Simulation summary

MACE-MPA-0 (machine-learned potential) run on magnesium indium oxide Mg6In2O (P4/mmm, #123) finished: heat of formation = -0.6 eV atom⁻¹
DFT (PBEsol) run on rubidium niobium fluoride RbNbF3 (Pm-3m, #221) (remark: doubtful: the cells may be in different spin or electronic states, so their differences needn't come from the stated change) finished: heat of formation = -2.1 eV atom⁻¹
SevenNet-l3i5 (machine-learned potential) run on potassium lithium zinc telluride KLiZnTe2 (P3m1, #156) finished: heat of formation = -0.9 eV atom⁻¹
r2SCAN+D4 run on AgBS2 (I-42d, #122) finished: heat of formation = -0.4 eV atom⁻¹
r2SCAN meta-GGA run on NbMnRuIr (F-43m) finished: heat of formation = -0.5 eV atom⁻¹
AM05 run on YBO2S (Cmc21) finished: heat of formation = -2.6 eV atom⁻¹
r2SCAN meta-GGA run on ordered AlP0.5As0.25Sb0.25 (Pmm2, #25) finished: heat of formation = -0.5 eV atom⁻¹
r2SCAN meta-GGA run on lead zinc sulfide Pb3Zn2S5 (C2/m, #12) finished: heat of formation = -0.6 eV atom⁻¹
revTPSS run on TiPtS2Se2 (P-3m1, #164) (remark: doubtful: it includes the strain energy of another functional's geometry) finished: heat of formation = -0.8 eV atom⁻¹
MACE-MPA-0 (machine-learned potential) run on Sc2PO (R-3m, #166) finished: heat of formation = -2.2 eV atom⁻¹
HSE06 hybrid DFT run on cesium strontium bromide (CsSrBr3) (Pnma, #62) finished: heat of formation = -2.2 eV atom⁻¹
HSE06 hybrid DFT run on VGe2W3 (P4/mmm) finished: heat of formation = 0.2 eV atom⁻¹
rev-vdW-DF2 run on B5N3PAs (Imm2, #44) (remark: doubtful: it includes the strain energy of another functional's geometry) finished: heat of formation = -0.4 eV atom⁻¹
HSE06 hybrid DFT run on HgIn4As4S (R3m, #160) finished: heat of formation = -0.4 eV atom⁻¹
HSE06 hybrid DFT run on strontium calcium molybdenum oxide Sr2CaMoO6 (C2/m, #12) finished: heat of formation = -2.7 eV atom⁻¹
DFT-LDA run on gold iridium sulfide AuIrS2 (R-3m, #166) (remark: doubtful: it includes the strain energy of another functional's geometry) finished: heat of formation = -0.4 eV atom⁻¹